crystal & symmetry & case & method & remark & substitution energy [eV] \\
\hline
ZrHf$_3$N$_4$ & P4/mmm & substitutional tantalum on the zirconium site (Ta$_\text{Zr}$), 1 in 4 & PBE & - & 1.71 \\
MgPbSe$_2$ & R$\bar{3}$m & substitutional silver on the magnesium site (Ag$_\text{Mg}$), 1 in 7 & PET-OMat-S (machine-learned potential) & - & 2.38 \\
Ge$_2$Si$_3$ & C2/m & substitutional indium on the germanium site (In$_\text{Ge}$) (next to 3 Ge and 1 Si), 1 in 12 & optB88-vdW & doubtful: it includes the strain energy of another functional's geometry & 0.94 \\
Al$_2$PAs & R3m & substitutional indium on the aluminum site (In$_\text{Al}$) (next to 1 As and 3 P), 1 in 14 & MACE-MPA-0 (machine-learned potential) & - & 0.70 \\